[transition-state theory on r²SCAN+rVV10] Ru (0001), bare, reaction HfCp(NMe2)3 → Hf(C5H5)(NMe2)2* + NMe2* (HfCp(NMe2)3 = (cyclopentadienyl)tris(dimethylamido)hafnium) at a full inhibitor layer of 2,2,6,6-tetramethyl-3,5-heptanedione (enol) (bound by Hthd → C11H19O2* + ½ H2; 1.9 per nm²), 1.57 nm² cell, gas at 10 Pa (remark: not checked against measurements; from a constrained structure, not a true saddle; the inhibitors move aside, over an unknown barrier; with estimated vibrations): log10(ν / s⁻¹) of the reaction out of the adsorbed state at 250 °C = 8.4, common logarithm of the forward reaction rate coefficient (per second, from the adsorbed state) at 250 °C = -33.3
[r²SCAN-D4//PBE0-D3(BJ)] gas-phase reaction AsH2(NMe2) → AsH + HNMe2 (remark: not checked against measurements): reaction enthalpy ΔHr at T = 298 K = 125.5 kJ mol⁻¹